Simulation summary

HSE06//r²SCAN+rVV10 predicts that the reaction S(surface) + 2 H2O(g) → 2 O(surface) + H2S(g) + H2(g) on O-substituted monolayer MoS2 (11.5 S replaced per nm², 2 O per replaced S) (A = 1.40 nm² per surface cell) (remark: not checked against measurements; a rebuilt layer, which a real surface needn't reach) has a cumulative average reaction energy up to this coverage, starting from zero of 2.86 eV and a ΔEr averaged over the coverage interval starting at 8.6 nm⁻² and ending at this coverage of 2.21 eV. DD-PBE0 on HSE06 geometries gives Ni on Hf's site in monoclinic HfO2 in P21/c (charge +1, spin 1/2, about C1 symmetry, nucleus: Hf with 7 O at 2.04 to 2.37 Å, 2.37 Å from the atom with the most spin) (remark: a lower, rearranged state exists; the ground state is unsure) a net spin within the atom's Voronoi cell of -0.009 electrons.